Computed values

HSE06-D3(BJ)//r2SCAN+rVV10 gives the reaction HfCl4 → HfCl3* + Cl* at a full inhibitor layer of (dimethylamino)trimethylsilane (bound by SiMe3(NMe2) → SiC3H9* + C2H6N*; 0.8 per nm²) on bare a-HfO₂ (slab cell with a surface area of 1.19 nm²) (remark: not checked against measurements; from a constrained structure, not a true saddle; one patch of a glass that a learned potential made) a transition-state energy relative to the separated reactants of -3.37 eV, a transition-state energy relative to the adsorbed state of 0.10 eV and an inhibitor-induced shift in transition-state energy (inhibited minus uninhibited surface, each at its best site) of 0.58 eV. HSE06 on r2SCAN geometries predicts that an H atom (of a hydroxyl; nearest O at 0.967 and 2.73 Å; its O has Ga at 1.92 Å (which has 4 O), Ga at 1.96 Å (4 O)) at an O vacancy holding two H (charge +2; as one H on metal and a hydroxyl; the missing O was bonded to 2 In and 1 Ga; nearest metals Ga at 1.7 Å, In at 2.0 Å, In at 2.4 Å, Ga at 3.3 Å and Zn at 3.8 Å) in amorphous InGaZnO4 of low density (4.75 g/cm³) (remark: such values missed their lab check, which had only other elements; a learned potential made the glass) has a C_Q(²H) of 0.298 MHz and an electric-field-gradient (EFG) asymmetry η of 0.10.